Simulation summary

| compound | space group | system | functional | result |
|---|---|---|---|---|
| InGaSe2 | #160 | Br_Se (next to 3 Ga), ε_biaxial = +2%, strain plane (0001) in the ordered-cell basis, doping level 1/14 | PBE+D3(BJ) | lattice constant a 3.971 Å; lattice constant c 24.12 Å; mean distance from the doped site to its 3 nearest neighbours 2.729 Å; change in volume per atom 0.390 % |
| Sn2GeSi9 | #157 | - | r2SCAN | lattice constant a 6.883 Å; lattice constant c 6.582 Å |